Calculated properties

* copper substituting for ruthenium at the Σ9 (221)[1-10] symmetric tilt grain boundary in CsCl-type RuAl, substituting for Ru 2.9 Å from the boundary plane, one solute atom per 0.80 nm²: r2SCAN (remark: not checked against measurements) segregation energy from a substitutional site in bulk RuAl (negative if bound) -0.18 eV